First-principles data

## gaseous SbMe2(NHtBu), name: (tert-butylamido)dimethylantimony
G0W0@ωB97X-D3(BJ)//ωB97X-D3(BJ) results
remark: not checked against measurements
negative of the energy of occupied level 2 relative to vacuum, counted from the highest, degenerate levels grouped: 8.6 eV
negative of the energy of occupied level 3 relative to vacuum, counted from the highest, degenerate levels grouped: 10.6 eV
negative of the energy of occupied level 4 relative to vacuum, counted from the highest, degenerate levels grouped: 11.2 eV
negative of the energy of occupied level 5 relative to vacuum, counted from the highest, degenerate levels grouped: 12.0 eV
negative of the energy of occupied level 6 relative to vacuum, counted from the highest, degenerate levels grouped: 13.0 eV
negative of the energy of occupied level 7 relative to vacuum, counted from the highest, degenerate levels grouped: 13.0 eV

## gaseous Al(SH)3, name: tris(sulfanyl)aluminium
G0W0@ωB97X-D3(BJ)//ωB97X-D3(BJ) results
remark: not checked against measurements
negative of the energy of occupied level 2 relative to vacuum, counted from the highest, degenerate levels grouped: 11.1 eV
negative of the energy of occupied level 3 relative to vacuum, counted from the highest, degenerate levels grouped: 11.4 eV
negative of the energy of occupied level 4 relative to vacuum, counted from the highest, degenerate levels grouped: 13.0 eV
negative of the energy of occupied level 5 relative to vacuum, counted from the highest, degenerate levels grouped: 14.7 eV
negative of the energy of occupied level 6 relative to vacuum, counted from the highest, degenerate levels grouped: 15.0 eV
negative of the energy of occupied level 7 relative to vacuum, counted from the highest, degenerate levels grouped: 22.5 eV